Simulation summary

When Sm2HfN3 (space group Immm) is calculated with r2SCAN, the bulk modulus K is 153 GPa.